DFT results

delafossite PdCoO2 in R-3m, Al substituting for Co, 1 in 7 by GGA-PBE → substitutional energy -4.61 eV